the study of doping limits (r²SCAN, against HSE06's band edges) predicts that Ag2O3 (Fdd2) has an EF − EV at the p-type doping limit of 0.69 eV and an n-type doping limit below the conduction band minimum of -1.32 eV.
the study of doping limits (r²SCAN, against HSE06's band edges) gives Ga2Li3N3 (P3m1) an EF − EV at the p-type doping limit of 1.47 eV, an n-type doping limit below the conduction band minimum of 0.20 eV and a lesser of the p-type doping limit above EV and the n-type doping limit below EC of 0.20 eV.
the study of doping limits (r²SCAN, against HSE06's band edges) gives CuLaOSe (P4/nmm) an EF − EV at the p-type doping limit of -0.91 eV and an n-type doping limit below the conduction band minimum of 1.98 eV.
the study of doping limits (r²SCAN+rVV10, against HSE06's band edges) gives AlNaSiTeSe2S (P1) an EF − EV at the p-type doping limit of 1.09 eV, an n-type doping limit below the conduction band minimum of 1.10 eV and a lesser of the p-type doping limit above EV and the n-type doping limit below EC of 1.09 eV.
the study of doping limits (r²SCAN, against HSE06's band edges) gives TiZrSrBaN4 (P4mm) an EF − EV at the p-type doping limit of 0.53 eV and an n-type doping limit below the conduction band minimum of -0.93 eV.
the study of doping limits (r²SCAN, against HSE06's band edges) predicts that ε-Bi2O3 (Pccn) has an EF − EV at the p-type doping limit of 1.18 eV.
the study of doping limits (r²SCAN, against HSE06's band edges) gives Sn3ZrO8 (P2/m) an EF − EV at the p-type doping limit of 0.75 eV and an n-type doping limit below the conduction band minimum of -1.41 eV.
the study of doping limits (r²SCAN, against HSE06's band edges) gives CaAu2HfO4 (P2/m) an EF − EV at the p-type doping limit of -0.43 eV and an n-type doping limit below the conduction band minimum of 2.38 eV.
the study of doping limits (r²SCAN, against HSE06's band edges) gives In2SiO5 (C2/c) an EF − EV at the p-type doping limit of 1.18 eV and an n-type doping limit below the conduction band minimum of -1.25 eV.
the study of doping limits (r²SCAN, against HSE06's band edges) predicts that Th2CuYO5S (P4/nmm) has an EF − EV at the p-type doping limit of 0.40 eV.
the study of doping limits (r²SCAN, against HSE06's band edges) predicts that AgF3 (C2/c) has an EF − EV at the p-type doping limit of -0.57 eV and an n-type doping limit below the conduction band minimum of -0.74 eV.
the study of doping limits (r²SCAN+rVV10, against HSE06's band edges) gives YTl8NaTe6 (I4/m) an EF − EV at the p-type doping limit of -0.62 eV and an n-type doping limit below the conduction band minimum of 0.39 eV.
the study of doping limits (r²SCAN+rVV10, against HSE06's band edges) gives Ba2MgSe3 (Pnma) an EF − EV at the p-type doping limit of -0.20 eV and an n-type doping limit below the conduction band minimum of -0.31 eV.
the study of doping limits (r²SCAN, against HSE06's band edges) predicts that NaKP2 (P212121) has an EF − EV at the p-type doping limit of -0.17 eV, an n-type doping limit below the conduction band minimum of 0.26 eV and a lesser of the p-type doping limit above EV and the n-type doping limit below EC of -0.17 eV.
the study of doping limits (r²SCAN+rVV10, against HSE06's band edges) gives Sr3N2H4 (R-3m) an EF − EV at the p-type doping limit of 2.28 eV, an n-type doping limit below the conduction band minimum of 0.64 eV and a lesser of the p-type doping limit above EV and the n-type doping limit below EC of 0.64 eV.
the study of doping limits (r²SCAN+rVV10, against HSE06's band edges) predicts that B2AsP (P3m1) has an EF − EV at the p-type doping limit of -1.35 eV and an n-type doping limit below the conduction band minimum of -0.05 eV.